lanthanum interstitial in amorphous Ir45Ta55, inserted into the largest voids, then relaxed, average over sites by RPBE on r2SCAN geometries (remark: not checked against measurements; a learned potential made the glass; other atoms move most in some hops; some hops end in hardly any well) -> solution energy at the easiest hop's saddle against bulk La 4.01 eV
gallium interstitial in amorphous Ta4N5, inserted into the largest voids, then relaxed, average over sites by DFT (r2SCAN) (remark: this method missed its lab check; a learned potential made the glass; an estimate, as the glass settled further at some sites; some hops end in hardly any well; other atoms move most in some hops; some hops don't start from their lowest state; single hops understate the barrier to diffusion) -> solution energy at the easiest hop's saddle against bulk Ga 2.49 eV
tantalum interstitial in amorphous Ta40W35Si25, inserted into the largest voids, then relaxed, average over sites by PBEsol on r2SCAN geometries (remark: the same calculation in r2SCAN missed its lab check; a learned potential made the glass; other atoms move most in some hops; some hops don't start from their lowest state; the glass settled further at some sites; an estimate, as the glass settled further at some sites; single hops understate the barrier to diffusion) -> solution energy at the easiest hop's saddle against bulk Ta 2.65 eV
an extra La atom in amorphous MoN, relaxed from the largest voids, mean over sites by PBEsol on r2SCAN geometries (remark: the same calculation in r2SCAN missed its lab check; a learned potential made the glass; an estimate, as the glass settled further at some sites; some hops end in hardly any well; single hops understate the barrier to diffusion) -> solution energy at the easiest hop's saddle against bulk La 0.33 eV
silicon interstitial in amorphous Ta36Si14N50, inserted into the largest voids, then relaxed, average over sites by DFT (r2SCAN) (remark: this method missed its lab check; a learned potential made the glass; some hops don't start from their lowest state; the glass settled further at some sites; an estimate, as the glass settled further at some sites; single hops understate the barrier to diffusion) -> solution energy at the easiest hop's saddle against bulk Si 1.94 eV
an extra Rh atom in amorphous Ru46W28N26, relaxed from the largest voids, mean over sites by RPBE on r2SCAN geometries (remark: the same calculation in r2SCAN missed its lab check; a learned potential made the glass; the glass settled further at some sites; an estimate, as the glass settled further at some sites; single hops understate the barrier to diffusion) -> solution energy at the easiest hop's saddle against bulk Rh 1.86 eV
tin interstitial in amorphous Ru72B28, inserted into the largest voids, then relaxed, average over sites by PBEsol on r2SCAN geometries (remark: not checked against measurements; a learned potential made the glass; other atoms move most in some hops) -> solution energy at the easiest hop's saddle against bulk Sn 3.21 eV
lithium interstitial in amorphous Ir45Ta55, inserted into the largest voids, then relaxed, average over sites by PBEsol on r2SCAN geometries (remark: not checked against measurements; a learned potential made the glass; some hops end in hardly any well) -> solution energy at the easiest hop's saddle against bulk Li 1.68 eV